Computed values

Calculations on Hf$_6$O (#162) with r2SCAN yield a shear modulus G of 78.7 GPa, an elastic modulus of 198 GPa, a lateral contraction ratio ν of 0.26, a ρ of 13.3 g/cm3, a bulk modulus −V(∂P/∂V) of 136 GPa and an A$_U$ of 0.14.

With r2SCAN, we obtain for Sc$_2$Zr$_3$NbN$_6$ (#12) a shear modulus G of 167 GPa, an elastic modulus of 411 GPa, a lateral contraction ratio ν of 0.23, a ρ of 6.48 g/cm3, a bulk modulus −V(∂P/∂V) of 254 GPa and an A$_U$ of 0.16.

Calculations on Ba$_2$ZnGe$_2$OS$_6$ (#113) with r2SCAN yield a shear modulus G of 21.4 GPa, an elastic modulus of 55.6 GPa, a lateral contraction ratio ν of 0.30, a ρ of 3.82 g/cm3, a bulk modulus −V(∂P/∂V) of 45.7 GPa and an A$_U$ of 0.04. Experiment gives Ba2ZnGe2OS6 (P-421m) a density of 3.85 g/cm³ (tetragonal, calculated from lattice parameters, X-ray).

With r2SCAN, we obtain for Mn$_3$Co$_2$RuAs$_3$ (#38) a shear modulus G of 57.0 GPa, an elastic modulus of 149 GPa, a lateral contraction ratio ν of 0.31, a ρ of 8.19 g/cm3, a bulk modulus −V(∂P/∂V) of 131 GPa and an A$_U$ of 0.19.

Calculations on C$_{16}$H$_8$S$_3$ (#31) with r²SCAN+rVV10 yield a shear modulus G of 6.4 GPa, an elastic modulus of 16.6 GPa, a lateral contraction ratio ν of 0.30, a ρ of 1.66 g/cm3, a bulk modulus −V(∂P/∂V) of 12.6 GPa and an A$_U$ of 3.2.

With r2SCAN, we obtain for Heusler Ni$_2$CuSb a shear modulus G of 31.9 GPa, an elastic modulus of 90.1 GPa, a lateral contraction ratio ν of 0.41, a ρ of 9.67 g/cm3, a bulk modulus −V(∂P/∂V) of 169 GPa and an A$_U$ of 24.

Calculations on hexagonal terbium trihydride with r2SCAN yield a shear modulus G of 58.0 GPa, an elastic modulus of 141 GPa, a lateral contraction ratio ν of 0.22, a ρ of 6.94 g/cm3, a bulk modulus −V(∂P/∂V) of 82.6 GPa and an A$_U$ of 0.59. Experiment gives TbH3 (hexagonal, P-3c1) a density of 6.81 g/cm³.

Calculations on LaY$_2$Cu$_3$ (#123) with r2SCAN yield a shear modulus G of 29.8 GPa, an elastic modulus of 78.1 GPa, a lateral contraction ratio ν of 0.31, a ρ of 6.43 g/cm3, a bulk modulus −V(∂P/∂V) of 68.0 GPa and an A$_U$ of 0.03.